DFT results

compound  space group  case  theory  remark  top optical phonon [cm-1]
rhombohedral ordered MgS0.5Te0.5  No. 160  -  DFT-PBEsol  without LO-TO splitting  367
cubic Sr6ZrO8  No. 225  4 GPa  DFT-PBEsol  without LO-TO splitting  575